{"formula": "monoclinic In2SeS", "sg": "Cm, no. 8", "xc": "MACE-MPA-0+D3(BJ) (machine-learned potential)", "formation energy [eV per atom]": -0.56}
{"formula": "B2 CoAl", "sg": "Pm-3m, no. 221", "xc": "PBE", "formation energy [eV per atom]": -0.61, "measured": "formation enthalpy = -26.4 kcal/mol (298 K)"}
{"formula": "rh-In2O3", "xc": "LDA", "formation energy [eV per atom]": -1.91, "measured": "formation enthalpy = -1.9193 eV/atom (α, 298 K)"}
{"formula": "CaHF", "sg": "F-43m", "xc": "PBEsol", "remark": "doubtful: it includes the strain energy of another functional's geometry", "formation energy [eV per atom]": -2.27}
{"formula": "PdPt3Se8", "sg": "R-3", "xc": "PBE", "remark": "doubtful: it includes the strain energy of another functional's geometry", "formation energy [eV per atom]": -0.19}
{"formula": "monoclinic BaPbF2ClI", "sg": "Pm, no. 6", "xc": "SevenNet-l3i5+D3(BJ) (machine-learned potential)", "formation energy [eV per atom]": -2.52}
{"formula": "monoclinic Sb2STe2", "sg": "C2/m, no. 12", "case": "sheet, 1 layer", "xc": "r2SCAN+D3(BJ)", "remark": "doubtful: it includes the strain energy of another functional's geometry", "formation energy [eV per atom]": -0.12}
{"formula": "monoclinic Tl3Ga3Se5Te", "sg": "Cm, no. 8", "xc": "PBE+D3(BJ)", "formation energy [eV per atom]": -0.32}
{"formula": "tetragonal Co2GaAl", "sg": "P4/mmm, no. 123", "xc": "PBEsol", "formation energy [eV per atom]": -0.49}
{"formula": "rhombohedral CaMg2P2O8", "sg": "R3m, no. 160", "xc": "PBEsol", "formation energy [eV per atom]": -2.66}
{"formula": "PtNiAl2", "sg": "Pmn21", "xc": "PBE", "formation energy [eV per atom]": -0.75}
{"formula": "Sn2SiGeO8", "sg": "Imm2", "xc": "LDA", "remark": "doubtful: it includes the strain energy of another functional's geometry", "formation energy [eV per atom]": -2.21}
{"formula": "InAlGa2S6", "sg": "Cm", "xc": "PET-OMAD-S (machine-learned potential)", "formation energy [eV per atom]": -0.74}
{"formula": "monoclinic In3Al2P4Sb", "sg": "Cm, no. 8", "xc": "PBE", "remark": "doubtful: it includes the strain energy of another functional's geometry", "formation energy [eV per atom]": -0.31}
{"formula": "NbWSe4", "sg": "Cm", "case": "sheet, 1 layer", "xc": "LDA", "remark": "doubtful: it includes the strain energy of another functional's geometry", "formation energy [eV per atom]": -0.68}
{"formula": "tetragonal Pd3Cu", "sg": "I4/mmm, no. 139", "xc": "MACE-MPA-0 (machine-learned potential)", "formation energy [eV per atom]": -0.06}
{"formula": "MoW3Se2Te6", "case": "sheet", "xc": "MACE-MPA-0 (machine-learned potential)", "formation energy [eV per atom]": -0.23}
{"formula": "monoclinic LiNa2AgO2", "sg": "C2/c, no. 15", "xc": "PBEsol", "remark": "doubtful: it includes the strain energy of another functional's geometry", "formation energy [eV per atom]": -1.05}
{"formula": "hexagonal ZrS", "sg": "P6_3/mmc, no. 194", "xc": "r²SCAN", "formation energy [eV per atom]": -1.78}
{"formula": "orthorhombic Cu3Al", "sg": "Pmmn, no. 59", "xc": "PET-OMAD-S (machine-learned potential)", "formation energy [eV per atom]": -0.20, "measured": "Cu3Al (phase not stated): formation enthalpy = -16.8 kcal/mol (298 K)"}
{"formula": "orthorhombic WFeCo2P2", "sg": "Pmn2_1, no. 31", "xc": "MACE-MPA-0 (machine-learned potential)", "formation energy [eV per atom]": -0.49}
{"formula": "triclinic Si3GeC2O2S2", "sg": "P1, no. 1", "xc": "MACE-MPA-0 (machine-learned potential)", "formation energy [eV per atom]": -0.71}
{"formula": "rhombohedral Nb3WS4Te4", "sg": "R3m, no. 160", "xc": "PBE+D3(BJ)", "formation energy [eV per atom]": -0.71}
{"formula": "Pd4Se3O", "sg": "I-42m", "xc": "MACE-MPA-0 (machine-learned potential)", "formation energy [eV per atom]": -0.33}
{"formula": "half-Heusler ScAuSn", "sg": "F-43m", "xc": "LAK", "remark": "doubtful: it includes the strain energy of another functional's geometry", "formation energy [eV per atom]": -0.71}
{"formula": "rhombohedral Na2TaNbO6", "sg": "R3, no. 146", "xc": "SevenNet-l3i5 (machine-learned potential)", "formation energy [eV per atom]": -2.53}
{"formula": "L12 Pd3Pt", "xc": "SevenNet-0 (machine-learned potential)", "formation energy [eV per atom]": -0.02}
{"formula": "1T-CoTe2", "xc": "rev-vdW-DF2", "formation energy [eV per atom]": -0.22, "measured": "CoTe2 (Pnnm): formation enthalpy = -19.5 kcal/mol (measured at 603-723 K, corrected to 298 K with estimated heat capacity change, emf cell)"}
{"formula": "rhombohedral ScCdInO4", "sg": "R3m, no. 160", "xc": "SevenNet-l3i5+D3(BJ) (machine-learned potential)", "formation energy [eV per atom]": -2.11}
{"formula": "In3Ga2As3Sb2", "sg": "R3m", "xc": "PET-OMat-S+D3(BJ) (machine-learned potential)", "formation energy [eV per atom]": -0.11}
{"formula": "rhombohedral Pt3Te3SeS2", "sg": "R3, no. 146", "xc": "r²SCAN", "remark": "doubtful: it includes the strain energy of another functional's geometry", "formation energy [eV per atom]": -0.38}
{"formula": "G-phase MnAl12", "xc": "MACE-MPA-0 (machine-learned potential)", "formation energy [eV per atom]": -0.10}